Computed values

Be-Zr co-doped wurtzite GaN with 4.17% Be and 4.17% Zr on the cation sites, stress-free, Ga<sub>44</sub>Be<sub>2</sub>Zr<sub>2</sub>N<sub>48</sub> SQS supercell, one configuration / PBEsol (remark: not checked against measurements) / open-circuit longitudinal sound velocity along the c axis: 7.79 km s⁻¹
wurtzite-type ZnS with cadmium substituted on 41.7% of the cation sites, stress-free, Zn<sub>28</sub>Cd<sub>20</sub>S<sub>48</sub> SQS supercell, one configuration / r2SCAN (remark: not checked against measurements) / open-circuit longitudinal sound velocity along the c axis: 5.25 km s⁻¹
wurtzite ZnO with Al on 4.17% of the cation sites and compensating vacancies on 2.08% of the cation sites, stress-free, one quasi-random Zn45Al2O48 cell / r2SCAN (remark: not checked against measurements) / open-circuit longitudinal sound velocity along the c axis: 6.41 km s⁻¹
wurtzite Zn<sub>0.67</sub>Mg<sub>0.33</sub>O doped with La (4.17% of cation sites), charge-compensated by cation vacancies (2.08% of cation sites), stress-free, Zn<sub>29</sub>Mg<sub>16</sub>La<sub>2</sub>O<sub>48</sub> SQS supercell, one configuration / PBEsol (remark: not checked against measurements) / open-circuit longitudinal sound velocity along the c axis: 6.23 km s⁻¹
wurtzite ZnS with Cd on 33.3% of the cation sites, stress-free, one quasi-random Zn32Cd16S48 cell / r2SCAN (remark: not checked against measurements) / open-circuit longitudinal sound velocity along the c axis: 5.38 km s⁻¹
wurtzite-type ZnS with calcium substituted on 4.17% of the cation sites, stress-free, Zn<sub>46</sub>Ca<sub>2</sub>S<sub>48</sub> SQS supercell, one configuration / LDA (remark: not checked against measurements) / open-circuit longitudinal sound velocity along the c axis: 5.85 km s⁻¹
wurtzite ZnS with Mg on 4.17% of the cation sites, stress-free, one quasi-random Zn46Mg2S48 cell / r2SCAN (remark: not checked against measurements) / open-circuit longitudinal sound velocity along the c axis: 6.07 km s⁻¹